the reaction MoHCp(CO)3(g) → Mo(s) + 5/2 C2H2(g) + 3 CO(g) + 1/2 H2(g) was studied in CCSD(T) with measured sublimation enthalpies, where its reaction enthalpy at 298 K equals 5.90 eV.
Within CCSD(T) with measured sublimation enthalpies, the reaction Rh(CH2CHCHCH2)Cp(g) + 18 H2O(g) → Rh(s) + 9 CO2(g) + 47/2 H2(g) is found to have a reaction enthalpy at 298 K of 6.37 eV.
Within CCSD(T) with measured sublimation enthalpies, the reaction Ru(CH3)Cp(CO)2(g) + 14 O3(g) → Ru(s) + 8 CO2(g) + 4 H2(g) + 14 O2(g) is found to have a reaction enthalpy at 298 K of -51.34 eV.
Within ωB97M-V with measured sublimation enthalpies, the reaction IrCp(CO)2(g) + 1/2 CH3CH(CH3)OH(g) → Ir(s) + CpH(g) + 1/2 CH3C(CH2)OH(g) + 2 CO(g) (remark: this method missed its lab check) is found to have a reaction enthalpy at 298 K of 1.26 eV.